First-principles data

HSE06 run on Zn6CdMgS8 (P-42m, tetragonal) finished: theoretical largest spacing between adjacent energy levels near the Fermi level = 3.255 eV, theoretical HOMO-LUMO gap = 3.255 eV
HSE06 run on ZrHg3S2Cl6 (P2_1/c, monoclinic), neutral chlorine-on-sulfur antisite, 48-atom cell finished: theoretical largest spacing between adjacent energy levels near the Fermi level = 2.212 eV, theoretical HOMO-LUMO gap = 1.143 eV, net spin magnetic moment per cell = 1 μB, max. atomic spin moment ms = 0.297 μB
HSE06 run on Zn3HgS3Se (P3m1, trigonal) finished: theoretical largest spacing between adjacent energy levels near the Fermi level = 1.436 eV, theoretical HOMO-LUMO gap = 1.436 eV
HSE06 run on Ge16SnSe15 (Cm, monoclinic) finished: theoretical largest spacing between adjacent energy levels near the Fermi level = 0.370 eV, theoretical HOMO-LUMO gap = 0.370 eV